At the PBEsol level, ordered In₀.₅Ga₀.₅P [P3m1, trigonal] (at 6 GPa) shows an average volume per atom of 21.1 Å3/atom.